- Ni4SnGeO8 (Immm), temperature: 300, mass of: Sn, mass: 47.9: Boltzmann equation in r²SCAN+U, with Sn's mass set to 47.9 mean fractional linewidth ⟨Γ/ω⟩ at room temperature from the phonon BTE (r2SCAN+U, one element assigned a different mass) 2.05 %, κC/(κP + κC) at room temperature (phonon BTE, r2SCAN+U, mass substitution on one element) 4.37 %, relative contribution of four-phonon processes to the scattering of heat-carrying modes at room temperature, from the r²SCAN+U Boltzmann transport equation with the atomic mass of one element modified 3.8 %, Λ50 at room temperature (phonon BTE, r2SCAN+U, mass of one element changed) 36.5 nm
- SrMg4Pd (Pmma), (012) surface: DFT-r2SCAN E_vac − EF 3.29 eV
- Ho2CF2 (P-3m1): BSE on r²SCAN linear dichroism in C K-edge XAS 1.71 Mb, BSE core-exciton binding energy of the first C K-edge peak -2.5 eV
- sinhalite (MgAlBO4): r²SCAN+rVV10 lattice thermal conductivity along the most conductive direction at room temperature (BTE, r2SCAN) 25.02 W/m·K